First-principles data

At the hybrid DFT (HSE06) level, Ir4As4TeSe3 (R3, rhombohedral) (remark: doubtful: it includes the strain energy of another functional's geometry) shows an E_mix (ref. IrAsTe and IrAsSe, both P213) of 22.40 meV per atom.